Computed values

intermetallic TaCu<sub>3</sub>Al<sub>2</sub> (P6<sub>3</sub>/mmc, hexagonal) by SOGGA11 => enthalpy of formation -0.13 eV/atom